DFT results

(110) AlCoIrMg surface in F-43m, no. 216, film 16.8 angstroms in thickness by r2SCAN meta-GGA (remark: doubtful: it includes the strain energy of another functional's geometry) -> surface energy 1.74 J/m2